Calculated properties

BaSnS₃ (Pm3̄m), at 12 GPa by vdW-DF-cx => K_0 110 GPa
InAl₃N₃Sb (Cm) by r2SCAN => K_0 54 GPa
Mo₃Co₂Cu₃ (R32) by MACE-MPA-0 (machine-learned potential) => K_0 222 GPa
BaCa₃Mg₄Sb₄H₄ (I4mm) by r2SCAN => K_0 39 GPa
SrV2O5 (Pmmn) by MACE-MPA-0 (machine-learned potential) => K_0 65 GPa
Rb₂Li₂ZrTe₄ (C222) by PET-MAD-S 1.6+D3(BJ) (machine-learned potential) => K_0 15 GPa
P₂Se₃ (P3̄m1) by r²SCAN+D3(BJ) => K_0 44 GPa
MoFeIrPb (R3m) by PET-OMat-S (machine-learned potential) => K_0 171 GPa
CuAlBr₄ (I4̄), on the lattice of CuGaBr4 by PBEsol => K_0 8 GPa
C4H12F4O2Te2Sn2 (P-1) by rVV10 => K_0 16 GPa
MgScSi6 (P4/mmm), on the lattice of MgScGa6 by PBEsol => K_0 57 GPa
Cs3RbK2Sb2 (P3m1) by PET-MAD-S 1.6 (machine-learned potential) => K_0 10 GPa
Li8Sn (I4/mmm) by PET-OMat-S (machine-learned potential) => K_0 19 GPa
Be₂Br₃I (Cm) by MACE-MPA-0+D3(BJ) (machine-learned potential) => K_0 10 GPa
Nb₃Pd (Pm3̄n) by HSE06 => K_0 203 GPa
Cd4HgTe2Se3 (Cm) by SevenNet-l3i5 (machine-learned potential) => K_0 38 GPa
Ir2CoNiAl4 (P4mm) by r2SCAN => K_0 208 GPa
HfIrFeB₂ (I4̄m2) by MACE-MPA-0 (machine-learned potential) => K_0 227 GPa
Sc₆AsP₄Bi (C2/m) by MACE-MPA-0 (machine-learned potential) => K_0 87 GPa
TlMgBiI₆ (P312) by MACE-MPA-0 (machine-learned potential) => K_0 11 GPa
Ba2PdS (Fd-3m) by PET-OMat-S (machine-learned potential) => K_0 34 GPa
AgCu₂PTe₄ (I4̄2m) by MACE-MPA-0 (machine-learned potential) => K_0 46 GPa
YAlCl₆ (C2) by PET-OMat-S+D3(BJ) (machine-learned potential) => K_0 16 GPa
SmPtGe (Cmcm) by PET-OMat-S (machine-learned potential) => K_0 98 GPa
Au₃Ag₇ (C2/m) by PET-OMAD-S (machine-learned potential) => K_0 125 GPa
RuTi₃Al₄ (P4/mmm) by r2SCAN => K_0 140 GPa
TiTaFeIr (F-43m) by PBEsol => K_0 235 GPa
VAs (I4₁md) by PET-OMAD-S (machine-learned potential) => K_0 154 GPa
Li2O (P42/mnm) by MACE-MPA-0 (machine-learned potential) => K_0 63 GPa [lab value: Li2O (anti-fluorite, Fm-3m): bulk modulus 90 GPa]
Tl₂SCl₄Br₂ (I4/mmm) by HSE06 => K_0 14 GPa
Nb₃SnC (Cmcm) by PET-MAD-S 1.6 (machine-learned potential) => K_0 154 GPa
α-Sn (Fd3̄m) by r2SCAN => K_0 43 GPa [lab value: bulk modulus 42.6 GPa (α (diamond cubic))]